copper nickel vanadium oxide (CuNiV₄O₁₂) (#2) (temperature: 600) was studied in r²SCAN+U, where its Γ_4ph/Γ_total of heat-carrying phonons at 600 K (r2SCAN+U, BTE) equals 16.2 % and its r2SCAN+U BTE phonon MFP at 50% thermal conductivity accumulation at 600 K equals 2.0 nm.
Sr₂CaBN₃ (#123) was studied in perturbation theory (r²SCAN), where its high-frequency dielectric constant ε∞ used in the AMSET calculation equals 5.0.
Within the Boltzmann equation for a metal (on r²SCAN's electron-phonon coupling, with PBEsol's spin-orbit correction), KAuSn intermetallic (#12) is found to have an electron λ_mfp (300 K, r2SCAN, any SOC correction applied) of 6.2 nm, a phonon-limited electrical resistivity at 300 K (r2SCAN, including any spin-orbit correction) of 52.18 μΩ cm, a 300 K resistivity of 8-nm-wide square nanowires from r2SCAN, corrected for spin-orbit interaction where applicable of 54.0 μΩ cm, a Drude scattering time τ at 300 K of 8.4 fs, a ratio of worst-direction to best-direction resistivity in r2SCAN, after any SOC correction of 4.75 and a r2SCAN electron-phonon resistivity at 300 K in the lowest-resistivity direction, including any SOC correction of 35.54 μΩ cm.
tin tungsten oxide (Sn₂WO₅) (#14) was studied in HSE06+D3, where its magnetic moment per atom equals 0.00 μB/atom.